compound & symmetry & system & functional & remark & surface energy [J/m2] \\
\hline
ordered Sc$_{4.5}$Al$_{1.5}$N(001) & P4/mmm & - & r2SCAN & - & 1.28 \\
YIr2Si2 & I4/mmm & (001) surface & PBEsol & - & 1.77 \\
SrIr$_{4}$In$_{2}$Ge$_{4}$(110) & I$\bar{4}$2m & - & r2SCAN & may be polar & 1.31 \\
rocksalt lead(II) telluride(100) & - & - & r²SCAN+rVV10 & - & 0.36 \\